Computed values

Formula & Space group & System & Method & Remark & Result \\
\hline
CaTiSiO₅ & No. 15 & calcium vacancy (V_Ca) & r2SCAN with HSE06 band edges & - & unpaired-electron count n_unp at a net charge of +3 1; unpaired-electron count n_unp at a net charge of +2 0.00; unpaired-electron count n_unp at a net charge of +1 1; unpaired-electron count n_unp at a net charge of -1 1; unpaired-electron count n_unp at a net charge of -2 0.00 \\
Rb₂NiF₆ & No. 225 & migration of the rubidium vacancy, ion charge: 1, path: the easiest & r2SCAN+U on a learned potential's paths & - & barrier height for migration 1.07 eV \\
TlMnAs₃S₆ & No. 159 & (101̄0) facet, terminated by half a layer of S over S, As, Tl, As, S, 2 S, As, S, 2 Mn, S, As, 2 S, S, As, Tl, As, S, 2 S and S & r²SCAN & - & sphere-integrated magnetic moment of the topmost manganese atoms 4.33 Bohr magnetons \\
SrBeF₄ & No. 14 & (111̄) facet, terminated by F (out of 3 F) over 2 F (out of 3 F) and Sr, from the bulk band edges & HSE06 & - & conduction band minimum below the vacuum level 0.51 eV \\
MgCdO₂ & No. 160 & indium substitutional on cadmium (In_Cd), at the defect's most favorable μ limit & r2SCAN with HSE06 band edges & - & charge-state +1 formation energy (EF at the VB maximum) -2.18 eV; charge-state 0 formation energy (EF at the VB maximum) -0.07 eV \\
Ni₄Ge₃Si & No. 11 & (001) facet, terminated by Ge over Ni, Ni and Si & r²SCAN & - & work function φ 4.55 eV \\
CaCu₂O₄ & No. 88 & (101) facet, terminated by half a layer of Cu over Ca, from the bulk band edges & r²SCAN & - & conduction band minimum below the vacuum level 4.08 eV \\
K2Te & Fm-3m & Sb on Te's site & r2SCAN+rVV10 with HSE06 band edges & - & PL band width W(300 K) for hole capture by the -1 state 0.33 eV \\
La₀.₁₂₅Ca₀.₈₇₅VO₃ & No. 62 & random alloy & r2SCAN+U & - & average magnitude of the local V spin moment (atomic spheres) 0.85 Bohr magnetons \\
Ba₄PdPt & No. 12 & - & r2SCAN+rVV10 & - & exfoliation energy per unit area 32.9 meV Å⁻²; exfoliation energy E_exf 196 meV per atom; exfoliation energy relative to a lower-energy bulk stacking 33.1 meV Å⁻²; single-layer electronic density of states at the Fermi energy 0.91 per eV per atom; work function W of the 2D sheet 2.46 eV \\
Ca₂V₂O₇(O₂) & No. 15 & (001) facet, terminated by O over O & r²SCAN & - & Δz of surface O (positive away from the slab center) -0.56 Å \\
HfZrO₄ & No. 7 & scandium substitutional on hafnium next to a scandium substitutional on hafnium (Sc_Hf–Sc_Hf), alloy with ordered site occupancy & HSE06 & shallow levels aren't counted & lowest stable charge state -2 e \\
BaPtCl₆ & No. 15 & interstitial chlorine (Clᵢ) & HSE06 & - & donor level (+/0) above Ev 1.83 eV; donor level (+/0) below Ec 1.27 eV; acceptor level (0/-) above Ev 2.19 eV; acceptor level (0/-) below Ec 0.91 eV \\
YCuSe2 & C2/m & Pm on Y's site, in the growth that favours it most & r2SCAN with HSE06 band edges & - & formation energy with the Fermi level at midgap 0.18 eV \\
Mg3NF3 & Pm-3m & (210) surface, ending in MgF2 over Mg2NF, from the bulk band edges & r²SCAN & - & ionisation energy 5.89 eV \\
Bi₂Se₃ & No. 12 & interstitial selenium (Seᵢ) & r2SCAN+rVV10 with HSE06 band edges & further charges may be stable & zero-phonon line energy E_ZPL for capture of an electron by the defect with charge -1 0.69 eV; reorganisation energy λ for electron capture by a centre of charge -1 0.52 eV; avg. phonon energy (e⁻ capture at q = -1) 14 meV; Huang–Rhys factor (lower bound) for electron capture in the -1 charge state 38.0; configuration-coordinate crossing-point barrier for electron capture by the -1 charge state 0.01 eV \\
RbMgAsI₆ & No. 149 & lithium substitutional on magnesium (Li_Mg) & r2SCAN+rVV10 with HSE06 band edges & further charges may be stable & emission linewidth at 300 K for electron capture by the 0 charge state 0.59 eV \\
MgCoP₄O₁₂ & No. 15 & (111̄) facet, terminated by O over Mg, O, PO₂, O, O, P₂O (out of P₂O₂) and O, from the bulk band edges & r2SCAN+U & - & ionisation energy 8.02 eV \\
ZrSeS₂ & No. 11 & (001) facet, terminated by 2 S over Zr, from the bulk band edges & HSE06 & - & ionisation energy 5.79 eV \\
SiC & - & Mg migration by the interstitial mechanism, 3C, charge +2 & r²SCAN & this method missed its lab check & Em (3D) 2.61 eV \\
CdZn₄Te₄S & No. 44 & aluminum substitutional on zinc (Al_Zn), 4d position, fractional coordinates 0, 0.41, 0.05 & HSE06 & - & donor level (+/0) above Ev 1.99 eV; donor level (+/0) below Ec 0.02 eV \\
Cu3VSe4 & P-43m & (100) surface, ending in half a plane of Cu over 2 Se & r²SCAN & - & surface energy 0.49 J/m² \\
SrMg₂S₃ & No. 164 & chlorine substitutional on sulfur (Cl_S), Wyckoff site 1b, x = 0, y = 0, z = 0.5, growth conditions minimizing the defect formation energy & r2SCAN with HSE06 band edges & - & charge-state +1 formation energy (EF at the VB maximum) -2.30 eV; charge-state 0 formation energy (EF at the VB maximum) 1.20 eV \\
MgCdSi2P4 & I-4 & Li on Mg's site, in the growth that favours it most & r2SCAN with HSE06 band edges & further charges may be stable & formation energy with the Fermi level at midgap 0.48 eV \\
La5Ti5O17 & Pnnm & (010) surface, ending in O over LaO & r²SCAN & - & work function φ 3.28 eV \\
La6As3PS2 & C2/m & (001) surface, ending in La over S & r2SCAN+rVV10 & - & work function φ 2.91 eV \\
V₃Sn & No. 223 & (100) facet, terminated by half a layer of V over V₂Sn & r²SCAN & - & Δz of surface V (positive away from the slab center) -0.18 Å \\
HgZnS2 & Cm & Fe on Zn's site, site 2a at 0.49 0 0.48, in the growth that favours it most & r2SCAN with HSE06 band edges & further charges may be stable & formation energy with the Fermi level at midgap 0.06 eV \\
BN & - & interstitial tantalum diffusion, zinc-blende, q=+2, unpaired electrons: 1 & r²SCAN & this method missed its lab check & Em (3D) 2.36 eV \\
2-MnP₄ & - & (101̄) facet, terminated by P over P and Mn, from the bulk band edges & r²SCAN & - & conduction band minimum below the vacuum level 4.68 eV \\
Pd₄Ge & No. 65 & (001) facet, terminated by half a layer of Pd over Pd₂Ge & r²SCAN & - & surface energy 1.51 J/m² \\
KAgO & No. 139 & oxygen vacancy (V_O), at the defect's most favorable μ limit & r2SCAN with HSE06 band edges & further charges may be stable & formation energy with the Fermi level at midgap 1.45 eV \\